## indium gallium zinc oxide (space group R3m), silver replacing zinc (Ag_{Zn}), ordered cell, defect charge +1
HSE results
remark: its small supercell probably lowers the symmetry
on-site spring constant k_min of silver in the most compliant direction: 11.9 eV/Å²
Ag self-force constant in the principal direction of intermediate stiffness: 13.0 eV/Å²
on-site spring constant k_max of silver in the direction of greatest stiffness: 29.5 eV/Å²